Simulation summary

| compound | symmetry | system | theory | valence band maximum below the vacuum level [eV] |
|---|---|---|---|---|
| Rb3BAs2 | No. 15 | (110) surface, 6.5 Å film | PBEsol+D3 | 2.28 |